DFT results

## monoclinic CdC₄N₂H₁₄Cl₄ (P2₁/c, #14)
r2SCAN+D4 results
shear modulus: 8 GPa
Young's modulus: 21 GPa

## orthorhombic Al₅As₃Se₃ (Pmm2, #25)
HSE06 results
calculated band gap: 2.03 eV

## monoclinic Sc₆O₅ (C2/m, #12)
r2SCAN+rVV10 results
elongation of the equilibrium shape: 1.02
flatness of the equilibrium shape: 1.001
share of the equilibrium shape on its main form of face: 43 %
mean surface energy of the equilibrium shape: 1.37 J/m²
formation energy of a 5 nm particle: -2.779 eV per atom
sphericity of the equilibrium shape: 0.89

## hexagonal K₂Ni₁₂As₇ (P-6, #174)
r2SCAN results
magnetic moment: 0.00 μB/atom

## orthorhombic YRhSi (Pnma, #62), Vac(Y) (q = 0), Y-rich limit
r2SCAN results
formation energy: 3.70 eV

## MgZn2S3 (Cmc21)
r2SCAN+rVV10 results
density: 3.41 g/cm³
energy above competing phases: 28 meV/atom
cohesive energy: 3.59 eV/atom

## tetragonal Nb₈CrRh₂₃ (P4/mmm, #123)
r2SCAN results
bulk modulus: 266 GPa

## orthorhombic SrYAl₃O₇ (Cmm2, #35)
r2SCAN results
magnetic moment: 0.00 μB/atom

## rhombohedral Ba₂Cu₂Al (R-3m, #166)
r2SCAN results
volume: 31.2 Å³/atom

## LaHf4N6 (Cmcm)
HSE06 results
calculated band gap: 0.00 eV

## (150)-oriented orthorhombic TaB surface (Cmcm, #63)
r2SCAN results
surface energy: 3.68 J/m2

## orthorhombic Sc₃RhO (Cmcm, #63)
r2SCAN, at 300 K with vibrations results
volume at 300 K with vibrations by r2SCAN: 16.29 Å³ per atom